| Crystal | Symmetry | Functional | Result |
|---|---|---|---|
| triclinic BaCa₃Si₁₀O₆N₁₂ | P1 | r2SCAN | main component V_zz of the EFG tensor at Ba 7.73 ×10²¹ V/m²; electric field gradient asymmetry η at the barium nucleus 0.20; Ba quadrupolar coupling magnitude 44.1 MHz; highest Ba NQR frequency 22.2 MHz |
| trigonal Zr₂Ir₁₂Si₇ | P3̄ | r2SCAN | main component V_zz of the EFG tensor at Zr -2.05 ×10²¹ V/m²; electric field gradient asymmetry η at the zirconium nucleus 0.00; Zr quadrupolar coupling magnitude 8.72 MHz; highest Zr NQR frequency 2.62 MHz |
| orthorhombic BaY₂GeN₄ | Cmcm | r2SCAN | main component V_zz of the EFG tensor at Ge -12.6 ×10²¹ V/m²; electric field gradient asymmetry η at the germanium nucleus 0.14; Ge quadrupolar coupling magnitude 59.8 MHz; highest Ge NQR frequency 9.95 MHz |
| CsCaBiI6 | P312 | r2SCAN+rVV10 | main component V_zz of the EFG tensor at Cs -1.29 ×10²¹ V/m²; electric field gradient asymmetry η at the cesium nucleus 0.00; Cs quadrupolar coupling magnitude 0.107 MHz; highest Cs NQR frequency 0.023 MHz; main component V_zz of the EFG tensor at Ca -0.118 ×10²¹ V/m²; electric field gradient asymmetry η at the calcium nucleus 0.00 |
| monoclinic FeUCl₆ | C2/m | r2SCAN+U+rVV10 | main component V_zz of the EFG tensor at Fe 19.5 ×10²¹ V/m²; electric field gradient asymmetry η at the iron nucleus 0.15 |
| CoTh6Cl15 | Im-3m | r2SCAN+rVV10 | main component V_zz of the EFG tensor at Co 0.00 ×10²¹ V/m²; main component V_zz of the EFG tensor at Th -17.4 ×10²¹ V/m²; electric field gradient asymmetry η at the thorium nucleus 0.00; Th quadrupolar coupling magnitude 1305 MHz; highest Th NQR frequency 392 MHz |
| tetragonal V₅Mo₄Mn | P4/mmm | r2SCAN | main component V_zz of the EFG tensor at Mn -2.64 ×10²¹ V/m²; electric field gradient asymmetry η at the manganese nucleus 0.00; Mn quadrupolar coupling magnitude 21.1 MHz; highest Mn NQR frequency 6.33 MHz |
| rhombohedral K₂BaPb₃O₈ | R3m | r2SCAN | main component V_zz of the EFG tensor at Ba -11.0 ×10²¹ V/m²; electric field gradient asymmetry η at the barium nucleus 0.00; Ba quadrupolar coupling magnitude 62.9 MHz; highest Ba NQR frequency 31.5 MHz; main component V_zz of the EFG tensor at Pb 32.0 ×10²¹ V/m²; electric field gradient asymmetry η at the lead nucleus 0.22 |
| BaCdCl4 | P4/nbm | r2SCAN+rVV10 | main component V_zz of the EFG tensor at Cl 9.14 ×10²¹ V/m²; electric field gradient asymmetry η at the chlorine nucleus 0.40; Cl quadrupolar coupling magnitude 18.1 MHz; highest Cl NQR frequency 9.27 MHz |
| trigonal CdInIO₆ | P3̄1c | r2SCAN | main component V_zz of the EFG tensor at I 2.45 ×10²¹ V/m²; electric field gradient asymmetry η at the iodine nucleus 0.00; I quadrupolar coupling magnitude 40.8 MHz; highest I NQR frequency 12.2 MHz; main component V_zz of the EFG tensor at O 14.1 ×10²¹ V/m²; electric field gradient asymmetry η at the oxygen nucleus 0.64 |
| BaNiN3 | C2/m | r2SCAN | main component V_zz of the EFG tensor at Ba -6.69 ×10²¹ V/m²; electric field gradient asymmetry η at the barium nucleus 0.19; Ba quadrupolar coupling magnitude 38.2 MHz; highest Ba NQR frequency 19.2 MHz; main component V_zz of the EFG tensor at Ni 6.76 ×10²¹ V/m²; electric field gradient asymmetry η at the nickel nucleus 0.46 |
| Sr2(C2HO4)2(C2O4)·2H2O | P21/c | r2SCAN+rVV10 | main component V_zz of the EFG tensor at Sr -3.59 ×10²¹ V/m²; electric field gradient asymmetry η at the strontium nucleus 0.96; Sr quadrupolar coupling magnitude 26.5 MHz; highest Sr NQR frequency 4.06 MHz |
| tetragonal Cs₂SrMgF₆ | P4/mmm | r2SCAN | main component V_zz of the EFG tensor at Cs 0.034 ×10²¹ V/m²; electric field gradient asymmetry η at the cesium nucleus 0.00; Cs quadrupolar coupling magnitude 0.0028 MHz; highest Cs NQR frequency 0.0006 MHz; main component V_zz of the EFG tensor at Sr 9.39 ×10²¹ V/m²; electric field gradient asymmetry η at the strontium nucleus 0.00 |
| hexagonal Mn₂InC | P6₃/mmc | r2SCAN | main component V_zz of the EFG tensor at Mn -0.12 ×10²¹ V/m²; electric field gradient asymmetry η at the manganese nucleus 0.00; Mn quadrupolar coupling magnitude 0.964 MHz; highest Mn NQR frequency 0.289 MHz; main component V_zz of the EFG tensor at In -14.3 ×10²¹ V/m²; electric field gradient asymmetry η at the indium nucleus 0.00 |
| orthorhombic La₂Ni₂Al | Cmmm | r2SCAN | main component V_zz of the EFG tensor at La -6.31 ×10²¹ V/m²; electric field gradient asymmetry η at the lanthanum nucleus 0.58; La quadrupolar coupling magnitude 31.5 MHz; highest La NQR frequency 6.51 MHz; main component V_zz of the EFG tensor at Ni 6.01 ×10²¹ V/m²; electric field gradient asymmetry η at the nickel nucleus 0.73 |
| monoclinic Ti₂(PO₄)₂(SeO₄) | Cc | r2SCAN | main component V_zz of the EFG tensor at Se 3.42 ×10²¹ V/m²; electric field gradient asymmetry η at the selenium nucleus 0.79 |
| orthorhombic Ca₃InN₃ | Cmcm | r2SCAN | main component V_zz of the EFG tensor at In 29.5 ×10²¹ V/m²; electric field gradient asymmetry η at the indium nucleus 0.63; In quadrupolar coupling magnitude 550 MHz; highest In NQR frequency 88.7 MHz |
| tetragonal SrAu₄Zn₂ | I4/mmm | r2SCAN | main component V_zz of the EFG tensor at Sr -0.49 ×10²¹ V/m²; electric field gradient asymmetry η at the strontium nucleus 0.00; Sr quadrupolar coupling magnitude 3.64 MHz; highest Sr NQR frequency 0.607 MHz; main component V_zz of the EFG tensor at Zn -0.31 ×10²¹ V/m²; electric field gradient asymmetry η at the zinc nucleus 0.00 |
| triclinic Na₂BaCuF₈ | P1̄ | r2SCAN | main component V_zz of the EFG tensor at Na 0.99 ×10²¹ V/m²; electric field gradient asymmetry η at the sodium nucleus 0.57; Na quadrupolar coupling magnitude 2.48 MHz; highest Na NQR frequency 1.30 MHz; main component V_zz of the EFG tensor at Ba -9.67 ×10²¹ V/m²; electric field gradient asymmetry η at the barium nucleus 0.38 |
| rhombohedral Sr₂MgAl₃ | R3̄m | r2SCAN | main component V_zz of the EFG tensor at Sr 1.82 ×10²¹ V/m²; electric field gradient asymmetry η at the strontium nucleus 0.00; Sr quadrupolar coupling magnitude 13.5 MHz; highest Sr NQR frequency 2.24 MHz; main component V_zz of the EFG tensor at Mg -0.18 ×10²¹ V/m²; electric field gradient asymmetry η at the magnesium nucleus 0.00 |
| tetragonal LiPd₂Tl | I4/mmm | r2SCAN | main component V_zz of the EFG tensor at Li -0.11 ×10²¹ V/m²; electric field gradient asymmetry η at the lithium nucleus 0.00; Li quadrupolar coupling magnitude 0.103 MHz; highest Li NQR frequency 0.051 MHz; main component V_zz of the EFG tensor at Pd 6.41 ×10²¹ V/m²; electric field gradient asymmetry η at the palladium nucleus 0.00 |
| LaCo4Ga | P-6m2 | r2SCAN | main component V_zz of the EFG tensor at La 11.0 ×10²¹ V/m²; electric field gradient asymmetry η at the lanthanum nucleus 0.00; La quadrupolar coupling magnitude 54.9 MHz; highest La NQR frequency 11.8 MHz; main component V_zz of the EFG tensor at Ga -7.07 ×10²¹ V/m²; electric field gradient asymmetry η at the gallium nucleus 0.00 |
| Rb3AgPb2F9 | P-3m1 | r2SCAN | main component V_zz of the EFG tensor at Ag 0.24 ×10²¹ V/m²; electric field gradient asymmetry η at the silver nucleus 0.00; main component V_zz of the EFG tensor at Pb -1.22 ×10²¹ V/m²; electric field gradient asymmetry η at the lead nucleus 0.00 |
| orthorhombic Sr₃Ni₂P₃ | Cmcm | r2SCAN | main component V_zz of the EFG tensor at Ni 4.48 ×10²¹ V/m²; electric field gradient asymmetry η at the nickel nucleus 0.38; Ni quadrupolar coupling magnitude 17.5 MHz; highest Ni NQR frequency 8.98 MHz |
| orthorhombic RhCu₅Au₆ | Immm | r2SCAN | main component V_zz of the EFG tensor at Rh -2.05 ×10²¹ V/m²; electric field gradient asymmetry η at the rhodium nucleus 0.55 |
| orthorhombic Sc₃CoAs₂ | Pnma | r2SCAN | main component V_zz of the EFG tensor at Co -4.55 ×10²¹ V/m²; electric field gradient asymmetry η at the cobalt nucleus 0.71; Co quadrupolar coupling magnitude 46.2 MHz; highest Co NQR frequency 9.38 MHz |
| tetragonal Sr₂MnF₆ | P4₂/mnm | r2SCAN+U | main component V_zz of the EFG tensor at Sr 5.94 ×10²¹ V/m²; electric field gradient asymmetry η at the strontium nucleus 0.24; Sr quadrupolar coupling magnitude 43.8 MHz; highest Sr NQR frequency 7.27 MHz; main component V_zz of the EFG tensor at Mn 2.55 ×10²¹ V/m²; electric field gradient asymmetry η at the manganese nucleus 0.34 |
| La2CuPdO6 | P21/c | r2SCAN+U | main component V_zz of the EFG tensor at La -10.3 ×10²¹ V/m²; electric field gradient asymmetry η at the lanthanum nucleus 0.25; La quadrupolar coupling magnitude 51.4 MHz; highest La NQR frequency 10.9 MHz; main component V_zz of the EFG tensor at Cu -19.8 ×10²¹ V/m²; electric field gradient asymmetry η at the copper nucleus 0.07 |
| V6W5Al | Cmmm | r2SCAN | main component V_zz of the EFG tensor at Al -0.13 ×10²¹ V/m²; electric field gradient asymmetry η at the aluminum nucleus 0.97; Al quadrupolar coupling magnitude 0.472 MHz; highest Al NQR frequency 0.126 MHz |
| monoclinic LaCu₆ | - | r2SCAN | main component V_zz of the EFG tensor at La 1.31 ×10²¹ V/m²; electric field gradient asymmetry η at the lanthanum nucleus 0.39; La quadrupolar coupling magnitude 6.52 MHz; highest La NQR frequency 1.37 MHz |
| orthorhombic LaMgPdZn₂ | Imm2 | r2SCAN | main component V_zz of the EFG tensor at La 5.27 ×10²¹ V/m²; electric field gradient asymmetry η at the lanthanum nucleus 0.43; La quadrupolar coupling magnitude 26.3 MHz; highest La NQR frequency 5.52 MHz; main component V_zz of the EFG tensor at Mg -0.77 ×10²¹ V/m²; electric field gradient asymmetry η at the magnesium nucleus 0.39 |
| cubic Sr₃LaMn₄O₁₂ | Im3̄m | r2SCAN+U | main component V_zz of the EFG tensor at Sr -1.62 ×10²¹ V/m²; electric field gradient asymmetry η at the strontium nucleus 0.00; Sr quadrupolar coupling magnitude 12.0 MHz; highest Sr NQR frequency 2.00 MHz; main component V_zz of the EFG tensor at La -0.45 ×10²¹ V/m²; electric field gradient asymmetry η at the lanthanum nucleus 0.00 |